Simulation summary

| formula | space group | theory | remark | net magnetization [μ_B/atom] | experiment |
|---|---|---|---|---|---|
| C6H4NBr2Cl | Pnma | r2SCAN+D4 | - | 0.0 | - |
| Tb2Cl5F | Pm, no. 6 | vdW-DF-cx | 4f moments left out | 0.0 | - |
| La3BN2(CN2)3 | P2/m, no. 10 | r²SCAN | - | 0.0 | - |
| YMgAl4 | P63mc, no. 186 | r²SCAN | - | 0.0 | - |
| LaHgCd | P6/mmm, no. 191 | r²SCAN | - | 0.1 | - |
| Li3ScCu2Ge2 | I-42d, no. 122 | GGA-PBE | - | 0.0 | - |
| LuCuTeSe | P3m1 | r²SCAN | - | 0.0 | - |
| iron(II,III) oxide | I41/amd, no. 141 | r2SCAN+U | - | 0.9 | Fe3O4 (magnetite): saturation moment per atom = 0.586 μB (extrapolated to 0 K) |
| TlRhF3 | Pm-3m, no. 221 | r²SCAN | - | 0.2 | - |
| CsZnBi | P63/mmc, no. 194 | r2SCAN+rVV10 | - | 0.0 | - |
| VMnOs2 | Fm-3m, no. 225 | r²SCAN | - | 1.0 | - |
| RbGeF3 | R3m, no. 160 | GGA-PBE | - | 0.0 | - |